interstitial O atom in the vicinity of the a-HfO2/a-InGa3Zn2O8 interface (3.4 Å from interface 2 in a-HfO2, coordinated by 2 Hf and 1 O in the +2 charge state and by 3 Hf in the -2 charge state) was studied in HISS (remark: one site in one model; includes a wider rearrangement of the stack; the defect moves or rebonds away from this site; not converged with the cell's size; its depth differs with its charge; the same calculation in HSE06 missed its lab check), where its U_eff (q = 0) equals -0.03 eV.

A Zn atom (bonded to 4 O at 1.94 to 1.95 Å) in amorphous InGaZnO_x (In/Ga/Zn molar ratio 1/3/6) (pristine structure from quench run 6) was studied in r2SCAN (remark: such values missed their lab check; a learned potential made the glass), where its ⁶⁷Zn C_Q equals 14.7 MHz and its EFG asymmetry parameter η equals 0.43.

A C atom (in C2H3Cl2HfO2; bonded to 2 O and C) of the adsorbed product of the step O-HfCl3* + AcOH → O-HfCl2(OAc)* + HCl (earlier: HfCl4 binds at O-H and loses Cl as HCl) on α-cristobalite SiO2(101) with 4.9 single silanols per nm² (coverage 0.61 per nm²) was studied in HSE06 ΔSCF on r2SCAN+rVV10 geometries (remark: its lab check passed, but had no case like this; the product may have lower forms; less sure, as electrons probably drifted into a level that the hole pulls down), where its C 1s core-level binding energy (CLBE, from the surface's pre-adsorption vacuum level, aligned to one measured peak) equals 295.29 eV.

Within harmonic transition-state theory on optB88-vdW//rev-vdW-DF2, O2* splitting into 2 O* on Rh(211) precovered with 1.7 MeCp per nm² (slab area 1.78 × 10⁻¹⁴ cm² per cell) (remark: the same calculation in rev-vdW-DF2 missed its lab check on clean surfaces' barriers; the layer rearranges into a lower form than its reference; it may split as it lands; the layer has a lower arrangement that the search missed; counts from the reactant's rearranged layer; the top may be too high, as its layer is in a higher form than the reactant's) is found to have a log10 of the forward rate constant in s⁻¹ at 200 °C of 11.5, a log10 of the forward rate constant in s⁻¹ at 300 °C of 11.8 and a log10 of the forward rate constant in s⁻¹ at 400 °C of 12.0.

A sodium dopant on a calcium site adjacent to a lanthanum dopant on a calcium site in alpha-CaF2 (global-minimum configuration found for each charge state) was studied in HSE06 (remark: not checked against measurements), where its transition level ε(0/-) measured from the VBM equals 9.07 eV, its pressure coefficient of the (0/-1) transition level relative to the valence band maximum equals 33 meV/GPa and its linear pressure coefficient of E_CBM − ε(0/-1) equals 43 meV/GPa.

Within r2SCAN+rVV10, an O atom (in C4H13N2OTi; bonded to H and Ti; accepting an H bond from O) of the adsorbed product of the step O-Ti(NMe2)3* + H2O → O-Ti(NMe2)2(OH)* + HNMe2 (earlier: Ti(NMe2)4 binds at O-H and loses NMe2 as HNMe2) on hydroxylated hexagonal La2O3(0001) (10.0 OH/nm²) (coverage 0.83 × 10¹⁴ cm⁻²) (remark: one of several forms of this termination; the surface is metastable, as it has a lower form; the product may have lower forms) is found to have a length of the O–H bond of 0.96 Å, a length of the O–Ti bond of 1.96 Å, a hydrogen-bond distance to the H of the donor O–H group of 1.87 Å and a vertical distance above the highest heavy atom of the adsorbate-free surface of 1.5 Å.

Within LAK on r2SCAN geometries, an O atom (bonded to 2 Ga and 1 Zn; 3.04 Å from the defect) at an O vacancy holding one H (charge -1; as H on metal; the missing O was bonded to 1 In, 1 Ga and 2 Zn; nearest metals In at 1.6 Å, Ga at 1.6 Å, Zn at 2.5 Å, Ga at 2.9 Å and Zn at 2.9 Å) in amorphous InGaZnO_x (In/Ga/Zn molar ratio 1/1/2) (remark: such values missed their lab check; a learned potential made the glass; metals trap two of the electrons, and in HSE06 such forms are almost never as stable as charge +1) is found to have a NQCC C_Q for ¹⁷O of 4.65 MHz.

A titanium dopant on a hafnium site adjacent to antisite silicon on the hafnium sublattice in hafnon (HfSiO4) (charge -1, spin 1/2, about Cs symmetry, nucleus: O with 1 Si at 1.63 Å, 1 Ti at 2.11 Å and 1 Hf at 2.23 Å, 2.11 Å from the atom with the most spin, mean of 2 alike) was studied in HSE06, where its a_iso(¹⁷O) equals 4.12 MHz, its axial component of the ¹⁷O hyperfine tensor, (A∥ − A_iso)/2 equals -0.40 MHz, its C_Q(¹⁷O) equals -3.19 MHz, its EFG asymmetry parameter η equals 0.80, its Voronoi spin population of the atom equals 0.000 electrons and its l = 0 projected spin population in the atom's PAW sphere equals -0.001 electrons.

Within HSE06-D3(BJ) on r2SCAN+rVV10 geometries, one O atom on free-standing graphene with a divacancy whose 4 rim atoms each carry one H (remark: r2SCAN+rVV10 missed the one such barrier measured; a trap on the path costs more to leave; only between two bound sites, not for getting free; partly strain, at r2SCAN+rVV10's lattice constant) is found to have a barrier to cross the sheet from the site where it first adsorbs of 1.40 eV.

Within r2SCAN molecular dynamics, the recoil ejection of O from the surface of bare bixbyite Y2O3(111) (kick along the outward normal to the O atom, which has 4 O-Y bonds to the surface and lies 1.36 Å below the highest atom, 1.94 nm² cell at 0 K, one trajectory after a recoil of 11.09 eV) is found to have a net upward shift of the oxygen atom 42.55 fs into the trajectory of 3.55 Å, a net upward shift of the oxygen atom 52.71 fs into the trajectory of 4.07 Å, a net upward shift of the oxygen atom 63.98 fs into the trajectory of 4.59 Å and a net upward shift of the oxygen atom 74.17 fs into the trajectory of 5.02 Å.

Within optB88-vdW//rev-vdW-DF2, the surface reaction NbCl5* → NbCl4* + Cl* over Si-terminated NbSi2(10-12) with a preadsorbed Cl density of 7.8 per nm² (slab area 1.53 × 10⁻¹⁴ cm² per cell) (remark: the same calculation in rev-vdW-DF2 missed its lab check on clean surfaces' barriers; the layer has a lower arrangement that the search missed; the saddle has no imaginary mode on a rigid slab; the surface itself rearranges; the layer rearranges into a higher form than its reference, and a lower one may exist) is found to have an apparent activation energy relative to the gas-phase reactant of 1.98 eV.

Within HSE06 ΔSCF on r2SCAN+rVV10 geometries, a surface Ge atom (bonded to 3 Ge, and to C of the adsorbate; 0.5 Å below the adsorbate-free surface's top heavy atom) beside intact adsorbed hexafluoroacetylacetone (enol) on clean Ge(100)-p(2×2) surface with asymmetric dimers (coverage 0.78 × 10¹⁴ cm⁻²) (remark: its lab check passed, but had no case like this; a 3p hole stands in for the 3d one) is found to have a Ge 3d5/2 core-level binding energy (CLBE, from the surface's pre-adsorption vacuum level, aligned to one measured peak) of 33.86 eV and a germanium 3d5/2 core-electron binding energy shift (ΔCEBE) from the same level in the substrate of 0.04 eV.

Zn on Al's site next to interstitial H in α-Al2O3 in R-3c (net spin 0 μB at charge 0 and 1 μB at charge -1, in a metastable form at charge 0) was studied in r2SCAN (remark: one charge is never the lowest (negative U); one vibration describes it poorly; such values missed their lab check), where its Huang-Rhys parameter for charge state 0, from the relaxed geometry of charge state -1 equals 22, its effective phonon energy ħΩ in charge state 0, along the 0/-1 configuration coordinate equals 179 meV and its effective phonon energy ħΩ in charge state -1, along the 0/-1 configuration coordinate equals 54 meV.

Within r2SCAN on HSE06 geometries, interstitial hydrogen adjacent to a tantalum dopant on a hafnium site in HfZrO4 in No. 7 (polar orthorhombic phase, Hf and Zr in alternate (001) planes, charge +1, spin 1/2, about C1 symmetry, nucleus: Zr with 7 O at 2.04 to 2.25 Å, 3.46 Å from the atom with the most spin) (remark: this charge is never the stable one) is found to have a Voronoi spin population of the atom of 0.013 electrons.

Within PBEsol ΔSCF on r2SCAN+rVV10 geometries, an I atom (bonded to Si, and to Hf of the surface; accepting an H bond from O) of intact adsorbed SiI4 on a-HfO2 with OH coverage of 6.7 nm⁻² (coverage 0.84 × 10¹⁴ cm⁻²) (remark: its lab check passed, but had no case like this; one small patch, and a learned potential made the glass; at best metastable, as a reacted form is lower) is found to have an I 3d5/2 core-level binding energy (CLBE, from the surface's pre-adsorption vacuum level, aligned to one measured peak) of 623.39 eV.

Within transition-state theory with Eckart tunneling on PW6B95-D3(BJ)//ωB97X-D3(BJ), the gas-phase abstraction ScCp2Cl + CH3 → ScCp2 + CH3Cl (remark: not checked against measurements) is found to have a log10 k at 100 °C (high-pressure limit, k in cm³ molecule⁻¹ s⁻¹) of -27.3, a log10 k at 200 °C (high-pressure limit, k in cm³ molecule⁻¹ s⁻¹) of -23.9, a log10 k at 300 °C (high-pressure limit, k in cm³ molecule⁻¹ s⁻¹) of -21.9 and a log10 k at 400 °C (high-pressure limit, k in cm³ molecule⁻¹ s⁻¹) of -20.6.